Calculated properties

Compound	Case	Theory	Remark	Result
3C-SiC (F-43m) with V on 3.12% of the C sites (1.5×10²¹ cm⁻³)	periodic array of neutral dopants, at the undoped r2SCAN lattice, site symmetry 3m, no spin-orbit coupling	HSE06 on r²SCAN geometries	not checked against measurements; the valence band edge is ill-defined	calculated mean energy of the lowest minority-spin impurity band in the gap (above the valence band edge) 0.79 eV; calculated bottom of the lowest minority-spin impurity band in the gap (above the valence band edge) 0.71 eV; calculated top of the lowest minority-spin impurity band in the gap (above the valence band edge) 1.07 eV; filling of the lowest minority-spin impurity band in the gap 100 %; share on V of the lowest minority-spin impurity band in the gap 40 %; share on V's neighbors of the lowest minority-spin impurity band in the gap 27 %
4H-SiC (P63mc) with Zn on 6.25% of the Si sites (3.0×10²¹ cm⁻³)	periodic array of neutral dopants, site beside 4 C (hexagonal), at the undoped r2SCAN lattice, site symmetry 3m, no spin-orbit coupling	r2SCAN	not checked against measurements; another form is close in energy, and other methods may prefer it; its carriers are neither clearly free nor bound; the valence band edge is ill-defined	calculated mean energy of the lowest minority-spin impurity band in the gap (above the valence band edge) 0.08 eV; calculated bottom of the lowest minority-spin impurity band in the gap (above the valence band edge) -0.18 eV; calculated top of the lowest minority-spin impurity band in the gap (above the valence band edge) 0.87 eV; filling of the lowest minority-spin impurity band in the gap 77 %; share on Zn of the lowest minority-spin impurity band in the gap 18 %; share on Zn's neighbors of the lowest minority-spin impurity band in the gap 44 %